HSE06 ΔSCF on r²SCAN+rVV10 geometries gives an I atom (bonded to Hf; accepting an H bond from N; one of 3 alike) of intact adsorbed HfI4 on a-Si2N2O with 1.7 NH2/nm², 3.4 OH/nm² and 3.4 NH/nm² (coverage 0.85 per nm²) (remark: its lab check passed, but had no case like this; one small patch, and a learned potential made the glass; the surface is metastable, as it has a lower form; a bond of the surface opens) a BE(I 3d5/2) relative to E_vac of the surface prior to adsorption (single-line experimental calibration) of 623.79 eV.

HSE06 ΔSCF on r²SCAN+rVV10 geometries predicts that an I atom (bonded to Si) of intact adsorbed SiH2I2 on amorphous Al2O3 with 7.2 F per nm² (coverage 0.90 per nm²) (remark: its lab check passed, but had no case like this; one small patch, and a learned potential made the glass; the surface is metastable, as it has a lower form) has a BE(I 3d5/2) relative to E_vac of the surface prior to adsorption (single-line experimental calibration) of 626.74 eV.

HSE06 ΔSCF on r²SCAN+rVV10 geometries predicts that an I atom (in a molecule with no bond to the surface; bonded to Si; one of 4 alike) of intact adsorbed SiI4 on am-SiO2 with a surface OH concentration of 4.1 per nm² (coverage 0.69 per nm²) (remark: its lab check passed, but had no case like this; one small patch, and a learned potential made the glass; the surface is metastable, as it has a lower form) has a BE(I 3d5/2) relative to E_vac of the surface prior to adsorption (single-line experimental calibration) of 625.86 eV.

r²SCAN ΔSCF on r²SCAN+rVV10 geometries predicts that an I atom (bonded to Hf, and to Zr of the surface; I-Hf 2.93 Å, I-surface Zr 3.20 Å) of intact adsorbed HfI4 on bare monoclinic ZrO2(-111) (coverage 0.75 per nm²) (remark: its lab check passed, but had no case like this) has a BE(I 3d5/2) relative to E_vac of the surface prior to adsorption (single-line experimental calibration) of 623.99 eV.